Calculated properties

crystal & system & functional & remark & result \\
\hline
In at the Σ5 (210)[001] symmetric tilt grain boundary in bcc Mo & one solute atom per 0.89 nm² & PBEsol & only its sign in r2SCAN was checked against measurements & Rice-Wang change in the work of separation per solute atom (negative if embrittling) (solute left where the cleavage finds it) -1.13 eV \\
In-Zn-O in the amorphous phase (In:Zn at. ratio 5:1) & In atom (bonded to 5 O at 2.08 to 2.24 Å) (the lower in coupling of 2 such), defect-free, melt-quenched sample 2 & r2SCAN with semicore states & such values missed their lab check, which had only other elements; a learned potential made the glass & quadrupole coupling C_Q of ¹¹⁵In 262 MHz \\